Calculated properties

- AlCl₃ + GeH₂ → Al(GeH₂Cl)Cl₂ (insertion, gas phase): ωB97X-D3(BJ) length of the reacting Al–Cl bond in the first reactant 2.07 Å, Al-Cl Mayer BO (reacting bond, reactant 1) 1.27, Hirshfeld stockholder charge of the first reactant's aluminum atom 0.54 e
- β-Si₃N₄(0001) slab capped with 6.0 NH₂/nm² and 6.0 NH/nm², etch step (*N)2(*NH)Ge(NH2) + HCl(g) → (*N)2(*NH)GeCl + NH3(g) (HCl replacing NH2; Ge in place of the reacting Si atom), 1.50 nm² cell: HSE06-D3(BJ)//r2SCAN+rVV10 (remark: not checked against measurements; a proton is already shared or passed in the adsorbed state) adsorption energy E_ads before reaction (negative = exothermic) -1.11 eV
- Al₂Pt (Fm3̄m), Sc solute, rich limits set by the pure elements or spontaneous vacancies, ignoring other compounds: RPBE on r2SCAN geometries (remark: the same calculation in r2SCAN missed its lab check) equilibrium activation energy for diffusion by the Al vacancy mechanism, relative to its most stable site (Pt-rich limit) 1.52 eV, equilibrium activation energy for diffusion by the Al vacancy mechanism, relative to its most stable site (Al-rich limit) 2.84 eV
- interstitial O near the interface of HfO2 on GaN(0001), 4.4 Å into the amorphous HfO2 from interface 2, the N face, (000-1), of GaN against HfO2, bonded to 3 Hf + 1 O at charge 0, bonded to 4 Hf at charge -2: HSE06 (remark: one site in one model; a metastable level; not converged with the cell's size; this method missed its lab check) thermodynamic charge transition level ε(-1/-2) referenced to the GaN valence band maximum 0.63 eV, thermodynamic transition level (-1/-2), energy below the conduction band edge of GaN 2.58 eV, (-1/-2) charge transition level above the a-HfO₂ VBM 1.53 eV, CTL (-1/-2) depth below the a-HfO₂ CBM 4.02 eV
- a shorted capacitor of wurtzite AlN (0001) between Pt(111) electrodes, 8 cation planes thick, fcc Pt strained to fit the film, abrupt single-domain model, with 1 N removed and 1 O added for each outermost cation at its top interface, at the bottom electrode: PBEsol with a finer k-mesh on r2SCAN+rVV10 geometries (remark: the same calculation in r2SCAN+rVV10 missed its lab check; an electrode reconstructed; includes any change in the interface's bonding) n-type Schottky barrier for P away from the electrode relative to P toward it -0.09 eV
- ordered Hf₀.₅Zr₀.₅O₂ (Pc), Si_Hf–W_Hf complex, polar orthorhombic phase, Hf and Zr in alternate (001) planes, charge +2, C1 symmetry, local vibrational mode: the 2nd highest of 3 found about its light atoms, mainly a stretch of O-Si: r²SCAN (remark: its lab check passed, but had no case like this) ²⁸Si→³⁰Si isotope shift of the harmonic frequency for the defect's Si atom -6.7 cm^-1, ¹⁶O → ¹⁸O isotope shift of the harmonic frequency for an O atom 1.65 Å from the defect Si atom -28.0 cm^-1
- nitrogen vacancy (V_N) in the vicinity of the SiO₂/GaN(11̄00) interface, 6.2 Å into the GaN from interface 1, total charge +1, reaction: the N vacancy + H2 → 2 H on its cations: HSE06 + transition-state theory with a kT/h prefactor (remark: one path at one site in one model; not checked against measurements) base-10 logarithm of the reverse rate constant (s⁻¹) including zero-point energy at 125 °C -11.9, base-10 logarithm of the reverse rate constant (s⁻¹) including zero-point energy at 400 °C -1.5
- gaseous ZrCl3(hfac), name: trichloro(hexafluoroacetylacetonato)zirconium: binary-encounter-Bethe (BEB) theory on Hartree-Fock orbitals with an ωB97M-V threshold (remark: not checked against measurements) total electron-impact ionization cross section at 12 eV 0.122 Å², total electron-impact ionization cross section at 15 eV 1.60 Å², total electron-impact ionization cross section at 20 eV 5.71 Å², total electron-impact ionization cross section at 30 eV 13.6 Å², total electron-impact ionization cross section at 50 eV 22.0 Å², total electron-impact ionization cross section at 70 eV 25.1 Å²
- diamond cubic Si (Fd-3m), S on Si's site next to interstitial F, charge 0, C1 but nearly Cs symmetry, atom: the defect's F, with 1 Si as neighbours: r²SCAN (remark: a nearby empty level may soften the modes too much) largest principal self-force constant with all other atoms frozen 31.8 eV/Å², on-site force constant along the intermediate principal axis (all other atoms fixed) 1.13 eV/Å², minimum principal value of the onsite force-constant tensor Φii (all other atoms clamped) 0.85 eV/Å²
- α-quartz SiO₂(101̄0) bearing 7.6 vicinal Si-OH per nm², surface O atom (bonded to H and Si, and to B of the adsorbate; donating an H bond to O; 0.1 Å below the adsorbate-free surface's top heavy atom) beside intact adsorbed BCl3, coverage 0.76 per nm²: HSE06 ΔSCF on r2SCAN+rVV10 geometries (remark: its lab check passed, but had no case like this) O 1s binding energy (referenced to the vacuum level of the adsorbate-free surface, calibrated to one measured line) 539.67 eV, O 1s relative binding energy (substrate line set to zero) 1.58 eV
- c-BN, Hᵢ–Hᵢ complex, charge +1, spin 1/2, about C3v symmetry, nucleus: N with 4 B at 1.56 to 1.61 Å and 1 H at 1.68 Å, 1.68 Å from the atom with the most spin, mean of 3 alike: HSE06 (remark: this charge is never the stable one) ¹⁴N HFC principal value Aii (lowest in magnitude) 11.6 MHz, principal component of A(¹⁴N) with the second-largest magnitude 11.8 MHz, largest-magnitude principal value of the ¹⁴N hyperfine tensor 23.5 MHz, core spin-polarisation contribution to the ¹⁴N Fermi contact term -3.34 MHz
- protolytic elimination of HCl from MoO₂Cl₂ + CH₃CH₂OH to form MoO₂(CH₃CH₂O)Cl in the gas phase: transition-state theory with Eckart tunneling on PBE0-D3(BJ)//ωB97X-D3(BJ) (remark: the same calculation in ωB97M-V missed its lab check on rates) log10 rate constant (cm3 molecule-1 s-1, 100 °C, high-P limit) -17.7, log10 rate constant (cm3 molecule-1 s-1, 200 °C, high-P limit) -17.2, log10 rate constant (cm3 molecule-1 s-1, 300 °C, high-P limit) -16.8, log10 rate constant (cm3 molecule-1 s-1, 400 °C, high-P limit) -16.5
- clean nickel (111) surface, ordered monolayer of the alkyne C8H6 (R-C≡CH → RCC* + ½ H2, R = phenyl), 3.85 molecules per nm², 2 per cell: rev-vdW-DF2 (remark: this kind of calculation missed its lab check; such changes were mostly too negative) work function shift ΔΦ on coating -1.35 eV
- Ge(111), with one H on each top Ge atom, ordered monolayer of the alkyne C8H6 (Ge-H* + R-C≡CH → Ge-CH=CHR*, R = phenyl), 4.81 molecules per nm², 2 per cell: r2SCAN+rVV10 on rev-vdW-DF2 geometries (remark: this kind of calculation missed its lab check; such changes were mostly too negative) work function shift ΔΦ on coating (vacuum-level step, excluding band bending) -1.02 eV
- the gas-phase oxidative addition NbCp(CO)3 + CH3OH → NbH(CH3O)Cp(CO)3: ωB97M-V//ωB97X-D3(BJ) quantum tunnelling correction factor at 100 °C from the Eckart model for the highest transition state 3.4, quantum tunnelling correction factor at 200 °C from the Eckart model for the highest transition state 2.1, quantum tunnelling correction factor at 300 °C from the Eckart model for the highest transition state 1.6, quantum tunnelling correction factor at 400 °C from the Eckart model for the highest transition state 1.4
- amorphous InGaZnO₄ with a surface OH density of 6.9 nm⁻², band of the umbrella of CH3 bonded to Sn (3 modes per cell) at the reacting site before the step O-SnMe3* + H2O → O-SnMe2(OH)* + CH4 (earlier: SnMe4 binds at O-H and loses Me as CH4), 1.2 nm² cell: rev-vdW-DF2 (remark: not checked against measurements; one small patch, and a learned potential made the glass) IR intensity per cell from the dynamic dipole normal to the surface 2.5 km/mol
- the aqueous cleavage of the In-As bond of In(OH)2(H2O)-AsH2 (a cluster model of InAs) by HF, 6 further explicit waters, etchant at 1 mol/L, a path on which the metal first binds the new group: r2SCAN-D4/SMD//B3LYP-D4 (remark: this method missed its lab check; includes the metal's uptake of water; the metal may hold too few waters) G_rel of the product complex (25 °C, reference: infinitely separated reactants) -14.6 kJ/mol
- β-ZrF₄(100) + 1 ZrF₄ unit, ligand transfer F* + CCl4 → Cl* + CFCl3, which hands Cl to the added Zr atom (originally bonded to 6 F), 1.54 nm² cell: HSE06-D3(BJ)//r2SCAN+rVV10 (remark: r2SCAN+rVV10 missed its lab check on barriers; the saddle may be that of another motion) intrinsic barrier from the adsorbed state 0.65 eV, TS energy relative to separated reactants 0.26 eV, activation energy of the reverse reaction, measured from the adsorbed products 0.47 eV, overall energy barrier, desorption included (largest energy rise from any state to any later state) 0.65 eV
- hydroxylated monoclinic (1̄11) HfO₂ with surface densities of 2.3 × 10¹⁴ cm⁻² terminal OH, 2.3 × 10¹⁴ cm⁻² bridging OH and 2.3 × 10¹⁴ cm⁻² H₂O, O atom (in C4H10AlO; bonded to C and Al, and to Hf of the surface) of the adsorbed product of the step O-H* + AlMe2(OiPr) → O-AlMe(OiPr)* + CH4, coverage 0.76 per nm²: HSE06 ΔSCF on r2SCAN+rVV10 geometries (remark: its lab check passed, but had no case like this; the product may have lower forms) O 1s binding energy (referenced to the vacuum level of the adsorbate-free surface, calibrated to one measured line) 536.52 eV, O 1s relative binding energy (substrate line set to zero) 1.80 eV
- hydroxylated wurtzite ZnO(0001) surface with a bridging OH density of 5.6 nm⁻², reaction O-H* + Ga(NMe2)3 → O-Ga(NMe2)2* + HNMe2 (first ligand exchange), 1.08 nm² cell: r2SCAN+rVV10 (remark: not checked against measurements; a more strongly bound state lies off this path; the polar slab has an unscreened field) E_ads before reaction (negative = bound) -2.66 eV
- monoclinic (P21/c) Hf0.5Zr0.5O2, clamped to the polar phase's (101) plane at +2% biaxial strain, in its own lowest orientation, one quasi-random Hf16Zr16O64 cell: r2SCAN+rVV10 (remark: not checked against measurements) total energy relative to the ferroelectric orthorhombic (Pca2_1) film 17.2 meV per formula unit
- hydrogenated amorphous Si network (H₁₂Si₁₀₈) in which 10% of the atoms are H, reaction Si-H + CH3OH → Si-OCH3 + H2 of one molecule with one Si-H bond, at one 1.5 Å bond picked as typical, with the attacked Si bonded to H at 1.50, Si at 2.38, Si at 2.39 and Si at 2.41 Å, and the leaving H to 1 Si: PBE0-D3(BJ) on r2SCAN+rVV10 geometries (remark: not checked against measurements; a learned potential made the glass; some cells of the glass have a lower form) E(pre-reaction complex) − E(empty glass) − E(free molecule) -0.23 eV
- tin adatom on gold (100): r2SCAN+rVV10 (remark: this method missed its lab check on barriers) lowest-barrier direction's hop activation energy 0.744 eV
- cerium-doped Ga₂O₃ in the α (R-3c) phase (Ce on 3.12% of Ga sites, 1.3×10²¹ Ce atoms per cm³), periodic array of neutral dopants, at the undoped r2SCAN lattice, no spin-orbit coupling: LAK on r2SCAN geometries (remark: not checked against measurements; dopant states pin the Fermi level, so the carrier count is an estimate) electron–dopant coupling strength (RMS matrix element × cell volume, Δk = 0.70 Å⁻¹, 1.31 eV from the CB edge) 54 eV Å³